Within RPBE ΔSCF on r²SCAN+rVV10 geometries, a C atom (bonded to 2 H, N and C; C-N 1.39 Å, C-C 1.51 Å) of intact adsorbed SiH3(NEt2) on Ir(111)-(2×2) with 0.25 ML of O in fcc sites (adsorbate coverage of 0.98 per nm²) (remark: not checked against measurements; at best metastable, as a reacted form is lower) is found to have a core-level C 1s binding-energy shift (relative to C bonded to 2 H, N and C in gaseous SiH3(NEt2), after adding the adsorbate-free surface's work function) of -1.03 eV. Within PBEsol ΔSCF on r²SCAN+rVV10 geometries, a C atom (bonded to N and 3 C; C-N 1.47 Å, C-C 1.53 Å) of intact adsorbed Mo(NtBu)2(NMe2)2 on bare Ru(0001) (coverage 0.63 per nm²) (remark: not checked against measurements; partly dissociated, with a bond stretched by over 18%) is found to have a core-level C 1s binding-energy shift (relative to C bonded to N and 3 C in gaseous Mo(NtBu)2(NMe2)2, after adding the adsorbate-free surface's work function) of 0.12 eV. A C atom (in C6H14NSi; bonded to H, N and 2 C; one of 2 alike) of reacted SiH3(NiPr2) (split into C6H14NSi (on N and Si), H (on Si) and 2 × H (on N)) on bare (0001)-oriented β-Si3N4 surface (adsorbate coverage of 0.67 per nm²) was studied in PBEsol ΔSCF on r²SCAN+rVV10 geometries (remark: not checked against measurements; the surface is metastable, as it has a lower form; other products may be lower), where its core-level C 1s binding-energy shift (relative to C bonded to H, N and 2 C in gaseous SiH3(NiPr2)) equals -0.26 eV. A C atom (bonded to 2 N, and to Si of the surface) of intact adsorbed 1,3-dimethylimidazol-2-ylidene on am-SiO2 with a surface F concentration of 4.1 at./nm² (adsorbate coverage of 0.69 per nm²) was studied in PBEsol ΔSCF on r²SCAN+rVV10 geometries (remark: not checked against measurements; one small patch, and a learned potential made the glass; the surface is metastable, as it has a lower form), where its ΔE_B(C 1s) relative to C bonded to 2 N in gas-phase IMe equals 2.11 eV. A C atom (bonded to 2 H, N and C; one of 4 alike) of intact adsorbed Zr(NEtMe)4 on hydroxylated m-ZrO2(-111) at a bridging OH coverage of 4.5 nm⁻² (adsorbate coverage of 0.75 per nm²) was studied in PBEsol ΔSCF on r²SCAN+rVV10 geometries (remark: not checked against measurements; a bond of the surface opens), where its ΔBE C 1s vs. C bonded to 2 H, N and C in Zr(NEtMe)4(g) equals -0.92 eV. Within HSE06 ΔSCF on r²SCAN+rVV10 geometries, a C atom (bonded to 3 H and C; one of 4 alike) of intact adsorbed SiH3(NiPr2) on a-HfO2 functionalized with OH at 6.7 groups/nm² (adsorbate coverage of 0.84 per nm²) (remark: not checked against measurements; one small patch, and a learned potential made the glass) is found to have a C 1s XPS chemical shift referenced to the C atom bonded to C and 3 H in the free SiH3(NiPr2) molecule of -0.46 eV. A C atom (bonded to O and Fe; the higher in binding energy of 2 such; one of 2 alike) of gaseous pentacarbonyliron (Fe(CO)5) (free gas-phase molecule) was studied in all-electron r²SCAN ΔSCF on r²SCAN+rVV10 geometries, where its C 1s BE shift from C with 4 bonded H neighbors in CH4 vapor equals 3.36 eV. A C atom (bonded to 3 H and Si; one of 2 alike) of intact adsorbed SiMe3(NMe2) on AlN (0001) face with adsorbed fluorine (F/top-layer Al atomic ratio = 0.75) (adsorbate coverage of 1.00 per nm²) was studied in r²SCAN ΔSCF on r²SCAN+rVV10 geometries (remark: not checked against measurements; the slab has an unscreened polarization field; a bond of the surface opens), where its ΔE_B(C 1s) relative to C bound to one Si and 3 H in gaseous (CH3)3SiN(CH3)2 equals 0.01 eV, its C 1s XPS binding energy shift due to initial-state effects, relative to C attached to 3 H and Si in N-(trimethylsilyl)dimethylamine (TMSDMA) vapor equals 0.93 eV and its core-hole screening contribution to the C 1s BE shift with respect to C bonded to 3 H and one Si in the free Me3SiNMe2 molecule equals -0.92 eV.